a-Hf-Y-Ta-La-O (cation ratio Hf:Y:Ta:La = 40:28:27:5)
functional: r²SCAN+rVV10
remark: a learned potential made the glass; this method failed its lab check; its conductivities tend to be low
κ<sub>AF</sub> at 300 K: 0.812 W/(m K)
thermal diffusivity α at 300 K: 0.333 mm²/s

a-Zr-La-Hf-O (cation ratio Zr:La:Hf = 37:36:27)
functional: r²SCAN+rVV10
remark: a learned potential made the glass
Born effective charge averaged over Hf atoms: 4.93 e
Born effective charge averaged over La atoms: 4.26 e
Born effective charge averaged over O atoms: -2.59 e
Born effective charge averaged over Zr atoms: 5.02 e